DFT results

Task: estimate the r²SCAN+rVV10 result for the ligand transfer O* + WOF4 → O-WOF3* + F*, which hands F to a top Si atom (originally bonded to 4 O) on a-SiO2, 1.4 free OH per square nanometre (simulation cell with a 1.45 nm² cross-section parallel to the surface) (remark: one patch of a glass that a learned potential made; the site is in a strained three-membered ring; the surface is metastable, as it has a lower form).
Answer: F-Si distance of the newly formed bond in the product 1.60 angstrom and W-O distance of the newly formed bond in the product 1.85 angstrom